We ran r2SCAN on the K_Ga defect in wurtzite gallium nitride (P6₃mc, #186) (spin-polarized, total moment 1 μB at charge state +1 and 2 μB at charge state 0) (remark: the spin is unsure; may be a broken-symmetry spin state) and found that its offset ΔQ of the potential energy curve minima for charge states +1 and 0 is 1.84 amu^½ Å and its largest atom displacement on changing charge state, +1/0 is 0.14 Å.
When the aqueous equilibrium [Co(H2O)6]²⁺ + C4H5NO4²⁻ ⇌ [Co(C4H5NO4)(H2O)3] + 3 H2O (ligand, in any protonation state: iminodiacetate) is calculated with PBE0-D3(BJ)/SMD//B3LYP-D4 with 12 explicit outer waters (remark: the same calculation in ωB97M-V/SMD missed its lab check; the method's mean absolute error on like measurements is 2.2 log units; a structure keeps a stray imaginary mode), the log K for binding at 25 °C is 15.2.
We ran r2SCAN on the Pᵢ defect in rhodium silicide (Pnma, #62) (remark: a host atom left its site as it relaxed; may depend on the cell's size) and found that its defect relaxation volume (192-site supercell) is 14.9 Å^3, its d_min(defect–Rh) is 2.32 Å and its QTAIM charge of the P defect atom is -0.13 e.
When the pre-reactive complex for gas-phase ligand exchange between MoO₂Br₂ and AlH(CH₃)₂ to form MoH(O)₂Br and Al(CH₃)₂Br (singlet state) is calculated with PW6B95-D3(BJ)//ωB97X-D3(BJ) (remark: not checked against measurements), the enthalpy change from the free reactants at 298 K is -87.8 kJ mol⁻¹.